DFT results

With DFT (PBEsol), we obtain for Ca₆Sc₂N₂BiSb₃ (C2, #5) an electronic density of states near the Fermi level (within about 0.4 eV) of 0.079 states/eV per atom and a Ca₃ScNSb₂–Ca₃ScNBi₂ mixing energy (Immm endmembers as reference) of 0.843 meV per atom.
With HSE06 hybrid DFT, we obtain for Sc₄As₂PSe (P4/mmm, #123) an electronic density of states near the Fermi level (within about 0.4 eV) of 0.189 states/eV per atom, a VRH shear modulus G of 66.34 GPa, an E_VRH of 162.1 GPa, a highest zone-center phonon frequency of the computed cell of 286.9 1/cm, a Sc₄As₃Se–Sc₄P₃Se mixing energy (Pm3̄m endmembers as reference) of 6.308 meV per atom and a ν_VRH of 0.221.
Calculations on Ti₃Se₅ (P1̄, #2) with DFT-LDA yield an electronic density of states near the Fermi level (within about 0.4 eV) of 0.656 states/eV per atom.
Calculations on Al substituting for Co in Ta2Co (I4/mcm) (1 in 8) with BEEF-vdW (remark: doubtful: the average over energy may be far from the value at the Fermi level itself, and can even change the other way) yield an electronic density of states near the Fermi level (within about 0.4 eV) of 0.993 states/eV per atom.
Calculations on the neutral Pt_Pd defect (11-fold site) in Pt₂Pd₇ (P6̄2m, #189) (calculated in a cell of 27 atoms) with r2SCAN meta-GGA yield an electronic density of states near the Fermi level (within about 0.4 eV) of 1.653 states/eV per atom.
With DFT (PBEsol), we obtain for Ti₃Nb₂Al₂ (R3̄m, #166) an electronic density of states near the Fermi level (within about 0.4 eV) of 1.084 states/eV per atom.
With DFT (PBEsol), we obtain for Co2AlSiGe (Cm) an electronic density of states near the Fermi level (within about 0.4 eV) of 0.368 states/eV per atom and a Co₂AlSi₂–Co₂AlGe₂ mixing energy (P3̄m1 endmembers as reference) of 14.24 meV per atom.
Calculations on a neutral Nb vacancy (9-fold site) in Nb3Te2 (I4/mmm) (25-atom cell) with r²SCAN+D3(BJ) yield an electronic density of states near the Fermi level (within about 0.4 eV) of 0.568 states/eV per atom.
With DFT-LDA, we obtain for Mg₂Sc₃Ag (P4/mmm, #123) an electronic density of states near the Fermi level (within about 0.4 eV) of 1.150 states/eV per atom.
With SOGGA, we obtain for YPt2Pd (P4/mmm) an electronic density of states near the Fermi level (within about 0.4 eV) of 0.698 states/eV per atom.
With DFT (PBEsol), we obtain for Mn₂FeGe (P4/mmm, #123) an electronic density of states near the Fermi level (within about 0.4 eV) of 0.802 states/eV per atom, a DOS spin polarization near E_F of 18.65 % and a maximum site-projected spin moment of 2.027 Bohr magnetons.
Calculations on MnPdP (P31m, #157) with SCAN yield an electronic density of states near the Fermi level (within about 0.4 eV) of 0.587 states/eV per atom, a DOS spin polarization near E_F of -14.30 % and a maximum site-projected spin moment of 3.044 Bohr magnetons.
Calculations on Gd2Ni8SiGe (Immm) with HISS yield an electronic density of states near the Fermi level (within about 0.4 eV) of 0.375 states/eV per atom, a DOS spin polarization near E_F of 3.51 % and a maximum site-projected spin moment of 7.084 Bohr magnetons.
With HSE06 hybrid DFT, we obtain for the Si_Ga defect in WNi₆Ga (P4/mmm, #123) (site fraction 1/4) an electronic density of states near the Fermi level (within about 0.4 eV) of 0.528 states/eV per atom.
Calculations on the neutral V_Y defect (14-fold site) in Y₃GaN (Cmcm, #63) (calculated in a cell of 30 atoms) with DFT (PBEsol) yield an electronic density of states near the Fermi level (within about 0.4 eV) of 0.695 states/eV per atom.
With r2SCAN meta-GGA, we obtain for LaCr₂Si₂C (P4/mmm, #123) an electronic density of states near the Fermi level (within about 0.4 eV) of 0.630 states/eV per atom.
Calculations on the Sb_Si defect (site 1 of 2) in CaLaAgSi₃ (Fmmm, #69) (site fraction 1/12) with r²SCAN+SOC yield an electronic density of states near the Fermi level (within about 0.4 eV) of 0.358 states/eV per atom.
With r2SCAN meta-GGA, we obtain for the Cd_Ge defect in Hf₄Co₇Ge₆ (Im3̄m, #229) (x_Cd = 8.33%) an electronic density of states near the Fermi level (within about 0.4 eV) of 0.379 states/eV per atom.
Calculations on the Ni_Ru defect (next to 7 Al, 6 Ru and 1 Ta) in TaRu₆Al₅ (C2/m, #12) (site fraction 1/18) with r2SCAN meta-GGA yield an electronic density of states near the Fermi level (within about 0.4 eV) of 0.551 states/eV per atom.
With r2SCAN meta-GGA, we obtain for V₂AlC MAX phase (P6₃/mmc, #194) an electronic density of states near the Fermi level (within about 0.4 eV) of 0.522 states/eV per atom.
With r²SCAN+SOC, we obtain for the Pt_Rh defect (site 1 of 3) in Sc₂Ir₃Rh₃B₄ (P2/m, #10) (site fraction 1/6) an electronic density of states near the Fermi level (within about 0.4 eV) of 0.360 states/eV per atom.
With vdW-DF-cx, we obtain for a neutral W interstitial in HfWRuC (P-6m2) (32-atom cell) an electronic density of states near the Fermi level (within about 0.4 eV) of 0.546 states/eV per atom.
With r2SCAN meta-GGA, we obtain for the Sn_In defect (site 3 of 4) in LaY₂In₉ (P4/mmm, #123) (site fraction 1/18) an electronic density of states near the Fermi level (within about 0.4 eV) of 0.428 states/eV per atom.
Calculations on the Pd_Pt defect in TiPtCu₄ (F4̄3m, #216) (x_Pd = 25%) with DFT-LDA yield an electronic density of states near the Fermi level (within about 0.4 eV) of 0.491 states/eV per atom.
With r2SCAN meta-GGA, we obtain for AgAu₃Sn (Cm, #8) an electronic density of states near the Fermi level (within about 0.4 eV) of 0.283 states/eV per atom, a VRH shear modulus G of 11.01 GPa, an E_VRH of 31.94 GPa, an Ag₄Sn–Au₄Sn mixing energy (I4/m endmembers as reference) of -35.75 meV per atom, a ν_VRH of 0.450 and a longitudinal wave speed c_L in a polycrystal of 2.879 km s⁻¹.
Calculations on the As_Ge defect (site 12 of 13) in SnGe₁₃ (P1, #1) (site fraction 1/26) with r2SCAN meta-GGA yield an electronic density of states near the Fermi level (within about 0.4 eV) of 0.167 states/eV per atom.
With HSE06 hybrid DFT, we obtain for the Ta_Nb defect (5-fold site) in Hf₂Nb₂CN₂ (Imm2, #44) (x_Ta = 10%) an electronic density of states near the Fermi level (within about 0.4 eV) of 0.309 states/eV per atom.
With SOGGA, we obtain for InSb (Cmcm, #63) an electronic density of states near the Fermi level (within about 0.4 eV) of 0.417 states/eV per atom.
With DFT (PBEsol), we obtain for HfNb₂Mo₈ (C2/m, #12) an electronic density of states near the Fermi level (within about 0.4 eV) of 0.590 states/eV per atom, a VRH shear modulus G of 99.96 GPa, an E_VRH of 263.4 GPa, a ν_VRH of 0.318, a longitudinal wave speed c_L in a polycrystal of 5.928 km s⁻¹ and a S-wave velocity of the polycrystalline material of 3.064 km s⁻¹.
With HSE06 hybrid DFT, we obtain for the Cu_In defect in InTe (Fm3̄m, #225) (site fraction 1/16) an electronic density of states near the Fermi level (within about 0.4 eV) of 0.357 states/eV per atom.
Calculations on the Zn_Te defect in hexagonal GaTe (site fraction 1/16) with rVV10 yield an electronic density of states near the Fermi level (within about 0.4 eV) of 0.138 states/eV per atom.
Calculations on MgZrRh (Pnma) with r²SCAN+rVV10 yield an electronic density of states near the Fermi level (within about 0.4 eV) of 0.574 states/eV per atom.